Calculated properties

compound	symmetry	method	remark	theoretical E$_{gap}$ [eV]
TbPoF	P2$_{1}$3	DD-r²SCANH	4f levels left out	3.18